Calculated properties

According to r2SCAN+rVV10, tetragonal SnBaF4 (P4/nmm, #129) has an electron affinity E_EA of the free-standing monolayer of 1.43 eV, an overall nucleus-to-nucleus thickness of the 2D sheet of 8.26 Å, a relaxation strain of the exfoliated layer of 0.0 %, a bulk layer spacing d of 10.82 Å and a min. interlayer contact length of 3.91 Å. At the r2SCAN+rVV10 with HSE06 band edges level, As_S in rhombohedral GaS (R-3m, #166) shows a number of unpaired spins in charge state 0 of 1 and a number of unpaired spins in charge state -1 of 0.00. At the PBE0 level, the F_i-H_i associate in monoclinic ZrO2 (P21/c, #14) (remark: F_i–H_i can rearrange into a lower defect) shows a (+1/0) charge transition level above the VBM of 1.32 eV and a (0/−2) charge transition level above the VBM of 4.75 eV. At the r2SCAN with HSE06 band edges level, K on Ba's site in BaCO3 (Pmmn) (in the growth that favours it most) (remark: further charges may be stable) shows an E_form at the VBM (q = 0) of 0.75 eV and an E_form at the VBM (q = -1) of 2.01 eV.